Simulation summary

compound & system & method & remark & result \\
\hline
amorphous In-Ga-Zn oxide (In:Ga:Zn = 2:2:1) & In atom (bonded to 5 O; 3.32 Å from the defect) at interstitial H (charge -1; as H on metal; nearest metals Ga at 1.6 Å, In at 2.5 Å, Zn at 3.3 Å, Zn at 3.3 Å and In at 3.3 Å) & HSE06 on r²SCAN geometries & such values missed their lab check, which had only other elements; a learned potential made the glass; usually not the lowest form at this charge & ¹¹⁵In nuclear quadrupole coupling constant (C_Q) 104 MHz \\
amorphous InGaZnO_x (In/Ga/Zn molar ratio 1/2/1) & In atom (bonded to 5 O and 1 H; to 5 O without the defect; 2.01 Å from the defect) at an O vacancy holding two H (charge +2; as one H on metal and a hydroxyl; the missing O was bonded to 1 In, 2 Ga and 1 Zn; nearest metals Ga at 1.7 Å, Ga at 2.2 Å, In at 2.4 Å, Zn at 2.5 Å and Zn at 3.6 Å) & HSE06 on r²SCAN geometries & such values missed their lab check, which had only other elements; a learned potential made the glass & ¹¹⁵In nuclear quadrupole coupling constant (C_Q) -287 MHz \\
amorphous InGaZnO4 (a-InGaZnO4) & In atom (bonded to 5 O and 1 H; to 6 O without the defect; 1.97 Å from the defect) at an O vacancy holding one H (charge +1; as H on metal; the missing O was bonded to 1 In and 2 Ga; nearest metals Ga at 1.9 Å, Ga at 2.1 Å, In at 2.3 Å, Zn at 2.8 Å and Zn at 3.1 Å) & LAK on r²SCAN geometries & such values missed their lab check, which had only other elements; a learned potential made the glass; includes a lasting rearrangement of the glass & ¹¹⁵In nuclear quadrupole coupling constant (C_Q) -86 MHz \\
amorphous In-Ga-Zn oxide (In:Ga:Zn = 1:1:2) & In atom (bonded to 5 O; 2.46 Å from the defect) at interstitial H (charge -1; as a hydroxyl; nearest metals Zn at 2.3 Å, In at 2.5 Å, In at 2.8 Å, Zn at 2.8 Å and Ga at 3.1 Å) & LAK on r²SCAN geometries & such values missed their lab check, which had only other elements; a learned potential made the glass; it may ionize in a larger cell; metals trap two of the electrons, and in HSE06 such forms are almost never as stable as charge +1; includes a lasting rearrangement of the glass & ¹¹⁵In nuclear quadrupole coupling constant (C_Q) 266 MHz \\
amorphous InGaZnO_x (In/Ga/Zn molar ratio 3/1/1) & In atom (bonded to 6 O; 3.77 Å from the defect) at an O vacancy holding one H (charge -1; as H on metal; the missing O was bonded to 2 In and 1 Ga; nearest metals Ga at 1.9 Å, In at 2.2 Å, In at 2.5 Å, In at 3.5 Å and In at 3.7 Å) & HSE06 on r²SCAN geometries & such values missed their lab check, which had only other elements; a learned potential made the glass; it may ionize in a larger cell; metals trap two of the electrons, and in HSE06 such forms are almost never as stable as charge +1 & ¹¹⁵In nuclear quadrupole coupling constant (C_Q) 222 MHz \\
amorphous InGaZnO_x (In/Ga/Zn molar ratio 2/1/1) & In atom (bonded to 5 O; 2.61 Å from the defect) at interstitial H (charge -1; as a hydroxyl; nearest metals Zn at 2.5 Å, Zn at 2.6 Å, In at 2.6 Å, In at 2.8 Å and Ga at 2.8 Å) & HSE06 on r²SCAN geometries & such values missed their lab check, which had only other elements; a learned potential made the glass; metals trap two of the electrons, and in HSE06 such forms are almost never as stable as charge +1; includes a lasting rearrangement of the glass & ¹¹⁵In nuclear quadrupole coupling constant (C_Q) -156 MHz \\
amorphous In-Ga-Zn oxide (In:Ga:Zn = 3:1:2) & In atom (bonded to 5 O; 2.12 Å from the defect) at an O vacancy (charge +2; the missing O was bonded to 3 In; nearest metals In at 2.1 Å, In at 2.2 Å, In at 2.6 Å, In at 2.7 Å and Zn at 3.6 Å) & r2SCAN & such values missed their lab check, which had only other elements; a learned potential made the glass & ¹¹⁵In nuclear quadrupole coupling constant (C_Q) 201 MHz; quadrupole asymmetry parameter η 0.79 \\
amorphous InGaZnO_x (In/Ga/Zn molar ratio 4/2/3) & In atom (bonded to 6 O; 3.02 Å from the defect) at interstitial H (charge -1; as a hydroxyl; nearest metals Zn at 2.4 Å, In at 2.6 Å, In at 2.6 Å, In at 3.0 Å and In at 3.0 Å) & HSE06 on r²SCAN geometries & such values missed their lab check, which had only other elements; a learned potential made the glass; it may ionize in a larger cell; metals trap two of the electrons, and in HSE06 such forms are almost never as stable as charge +1; includes a lasting rearrangement of the glass; the sign means little, as η is near 1 & ¹¹⁵In nuclear quadrupole coupling constant (C_Q) 57 MHz \\
amorphous InGaZnO_x (In/Ga/Zn molar ratio 5/1/3) & In atom (with a share of the trapped electrons; neighbours O at 2.08, 2.10 and 2.20 Å; nearest metal Zn at 2.64 Å; 3.13 Å from the defect) at interstitial H (charge -1; as a hydroxyl; nearest metals Ga at 2.4 Å, Ga at 2.5 Å, In at 2.6 Å, Zn at 3.0 Å and In at 3.1 Å) & r2SCAN & such values missed their lab check, which had only other elements; a learned potential made the glass; it may ionize in a larger cell; metals trap two of the electrons, and in HSE06 such forms are almost never as stable as charge +1; includes a lasting rearrangement of the glass & ¹¹⁵In nuclear quadrupole coupling constant (C_Q) 243 MHz; quadrupole asymmetry parameter η 0.59 \\
amorphous oxide of In and Ga in the atomic ratio 1:1 & In atom (bonded to 5 O at 2.09 to 2.26 Å), pristine, quenched model 3 & LAK on r²SCAN geometries & such values missed their lab check, which had only other elements; a learned potential made the glass; the sign means little, as η is near 1 & ¹¹⁵In nuclear quadrupole coupling constant (C_Q) 206 MHz \\
amorphous InGaZnO_x (In/Ga/Zn molar ratio 4/1/1) & In atom (bonded to 5 O at 2.06 to 2.27 Å), pristine, quenched model 1 & r²SCAN with semicore states & such values missed their lab check, which had only other elements; a learned potential made the glass; the sign means little, as η is near 1 & ¹¹⁵In nuclear quadrupole coupling constant (C_Q) 150 MHz \\
amorphous InGaZnO_x (In/Ga/Zn molar ratio 5/1/6) & In atom (bonded to 5 O; 3.15 Å from the defect) at interstitial H (charge -1; as a hydroxyl; nearest metals Zn at 2.4 Å, Zn at 2.5 Å, In at 2.6 Å, In at 2.6 Å and In at 3.1 Å) & r2SCAN & such values missed their lab check, which had only other elements; a learned potential made the glass; it may ionize in a larger cell; metals trap two of the electrons, and in HSE06 such forms are almost never as stable as charge +1; includes a lasting rearrangement of the glass; the sign means little, as η is near 1 & ¹¹⁵In nuclear quadrupole coupling constant (C_Q) -130 MHz; quadrupole asymmetry parameter η 0.93 \\